HISS gives N substituting for O (3-fold site) in Sr2Ta2O7 (space group C2/m) (1 in 21) a calculated E_LUMO − E_HOMO of 3.362 eV, a total magnetization of the cell of 1 μ_B and a largest atomic spin magnetic moment of 0.686 μ_B. r²SCAN+D3(BJ) gives Sc substituting for Hf (4-fold site) in HfZrS3Te (space group P2/m) (1 in 4) a calculated E_LUMO − E_HOMO of 0.000 eV.